Calculated properties

formula, case, functional, remark, result
"Pd single atom + V_S(top) + V_S(bottom), same column, in free-standing 1H-MoS2 monolayer", transition-state structure for through-plane migration across the sheet, r2SCAN+rVV10, -, "perpendicular distance from the mid-plane of the sheet 0.31 Å; Pd Bader charge -0.63 e; Hirshfeld atomic spin moment, Pd 0.00 μ_B; net magnetic moment (spin) 0 μ_B; shortest palladium–molybdenum distance 2.28 Å; ΔE_def(sheet) 3.99 eV"
"free-standing monolayer 1H-MoS2 with a 21.8°, Mo-Mo-bonded 5-7 tilt boundary and one adsorbed Ir atom", at the site where it adsorbs, r2SCAN+rVV10, this method missed its lab check, perpendicular distance from the mid-plane of the sheet 1.26 Å
single nickel atom on free-standing graphene with a divacancy whose 4 rim carbons each carry one H, transition-state structure for through-plane migration across the sheet, r2SCAN+rVV10, -, "perpendicular distance from the mid-plane of the sheet 0.90 Å; Ni Bader charge 0.50 e; Hirshfeld atomic spin moment, Ni 0.00 μ_B; net magnetic moment (spin) 0 μ_B; shortest nickel–hydrogen distance 1.64 Å; shortest nickel–carbon distance 1.88 Å"
"1T-HfS2 monolayer, free-standing, with adjacent upper-face and lower-face S vacancies at minimum separation and one Sn atom", at the site where it adsorbs, r2SCAN+rVV10, this method missed its lab check, perpendicular distance from the mid-plane of the sheet 2.19 Å
one Sr atom on free-standing pristine monolayer 1T-PtSe2, where it lands, r2SCAN+rVV10, this method missed its lab check, perpendicular distance from the mid-plane of the sheet 2.99 Å
one Pd atom on a free-standing pristine ZrS2 monolayer with the octahedral 1T structure, transition-state structure for through-plane migration across the sheet, r2SCAN+rVV10, -, "perpendicular distance from the mid-plane of the sheet 0.00 Å; Pd Bader charge -0.20 e; Hirshfeld atomic spin moment, Pd 0.00 μ_B; net magnetic moment (spin) 0 μ_B; shortest palladium–sulfur distance 2.37 Å; shortest palladium–zirconium distance 2.50 Å"
one gold atom on free-standing monolayer 1H-WS2 with a vacancy of one tungsten and all its six sulfur neighbours, at the site where it adsorbs, r2SCAN+rVV10, this method missed its lab check, perpendicular distance from the mid-plane of the sheet 0.00 Å
unsupported defect-free hexagonal BL SiO2 carrying a single boron atom, at the TS for diffusion through the layer, r2SCAN+rVV10, -, perpendicular distance to the sheet mid-plane 1.28 Å; Bader charge q on the B atom -0.03 e; magnetic moment in the PAW sphere of B 0.43 μB; minimum B(guest)–O(sheet) distance 2.66 Å; minimum B(guest)–Si(sheet) distance 2.97 Å; largest sheet-atom displacement 0.08 Å
one Au atom on free-standing monolayer h-BN with a single B vacancy whose 3 rim atoms are replaced by O, at the transition state for passing through, r2SCAN+rVV10, -, "perpendicular distance from the mid-plane of the sheet 0.27 Å; Au Bader charge 0.00 e; Hirshfeld atomic spin moment, Au 0.39 μ_B; net magnetic moment (spin) 1 μ_B; shortest gold–boron distance 1.96 Å; shortest gold–oxygen distance 2.19 Å"
one Au atom on a free-standing pristine PtSe2 monolayer with the octahedral 1T structure, at the site where it adsorbs, r2SCAN+rVV10, this method missed its lab check, perpendicular distance from the mid-plane of the sheet 3.02 Å
"isolated selenium atom on freestanding graphene with a one-ring, six-atom nanopore whose 6 rim carbons are replaced by nitrogen", at the point of landing, r2SCAN+rVV10, -, perpendicular distance to the sheet mid-plane 0.07 Å; Bader charge q on the Se atom 0.63 e; magnetic moment in the PAW sphere of Se 0.33 μB; minimum Se(guest)–N(sheet) distance 1.92 Å; largest sheet-atom displacement 0.10 Å; net spin moment 0.99 μ_B
"Cu adatom on free-standing single-layer 1H-MoS2 under 4% biaxial tensile strain, with one S vacancy in the top face and one in the bottom face as close as possible", at the site where it adsorbs, r2SCAN+rVV10, this method missed its lab check, perpendicular distance from the mid-plane of the sheet 1.80 Å
"one Li atom on an ideal, vacancy-free hexagonal bilayer SiO2 film (free-standing)", transition-state structure for through-plane migration across the sheet, r2SCAN+rVV10, -, "perpendicular distance from the mid-plane of the sheet 0.78 Å; Li Bader charge 0.47 e; Hirshfeld atomic spin moment, Li 0.29 μ_B; net magnetic moment (spin) 1 μ_B; shortest lithium–oxygen distance 2.24 Å; shortest lithium–silicon distance 2.68 Å"
"1T-HfSe2 monolayer, free-standing, with adjacent upper-face and lower-face Se vacancies at minimum separation and one Sb atom", at the site where it adsorbs, r2SCAN+rVV10, this method missed its lab check, perpendicular distance from the mid-plane of the sheet 1.82 Å
one Cu atom on a free-standing pristine HfS2 monolayer with the octahedral 1T structure, transition-state structure for through-plane migration across the sheet, r2SCAN+rVV10, -, perpendicular distance from the mid-plane of the sheet 0.38 Å; Cu Bader charge 0.29 e; shortest copper–sulfur distance 2.12 Å; shortest copper–hafnium distance 2.45 Å; ΔE_def(sheet) 2.61 eV
single Ru atom on freestanding 1H-WS2 monolayer with two adjacent S column vacancies (four S atoms missing), at the site where it adsorbs, r2SCAN+rVV10, this method missed its lab check, perpendicular distance from the mid-plane of the sheet 1.94 Å
one Li atom adsorbed on freestanding graphene with an SW defect, transition-state structure for through-plane migration across the sheet, r2SCAN+rVV10, -, perpendicular distance from the mid-plane of the sheet 0.00 Å; Li Bader charge 0.83 e; shortest lithium–carbon distance 1.64 Å; ΔE_def(sheet) 0.90 eV
one Fe atom on free-standing pristine monolayer 1H-WSe2, where it lands, r2SCAN+rVV10, this method missed its lab check, perpendicular distance from the mid-plane of the sheet 2.60 Å
single Fe atom on suspended graphene with a one-ring pore (six C atoms removed) and N substituted at its 6 rim sites, at the site where it adsorbs, r2SCAN+rVV10, this method missed its lab check, perpendicular distance from the mid-plane of the sheet 0.00 Å
one Pd atom on a free-standing pristine HfSe2 monolayer with the octahedral 1T structure, at the site where it adsorbs, r2SCAN+rVV10, this method missed its lab check, perpendicular distance from the mid-plane of the sheet 2.00 Å
"one Ni atom on free-standing monolayer 1T-PtS2 with two S vacancies, one in each face and as close as they can be", where it lands, r2SCAN+rVV10, this method missed its lab check, perpendicular distance from the mid-plane of the sheet 1.34 Å
one Ar atom on unsupported pristine monolayer WS2 in the 1H phase, at the equilibrium physisorption geometry, r2SCAN+rVV10, -, perpendicular distance to the sheet mid-plane 4.82 Å; Bader charge q on the Ar atom -0.01 e; minimum Ar(guest)–S(sheet) distance 3.72 Å; largest sheet-atom displacement 0.00 Å; net spin moment 0.00 μ_B
"1T-PtSe2 monolayer, free-standing, with adjacent upper-face and lower-face Se vacancies at minimum separation and one Zn atom", transition-state structure for through-plane migration across the sheet, r2SCAN+rVV10, -, "perpendicular distance from the mid-plane of the sheet 0.00 Å; Zn Bader charge 0.65 e; Hirshfeld atomic spin moment, Zn 0.00 μ_B; net magnetic moment (spin) 0 μ_B; shortest zinc–platinum distance 2.33 Å; ΔE_def(sheet) 1.50 eV"
"one Co atom on free-standing pristine monolayer 1H-WSe2, at 4% biaxial tension", where it lands, r2SCAN+rVV10, this method missed its lab check, perpendicular distance from the mid-plane of the sheet 2.49 Å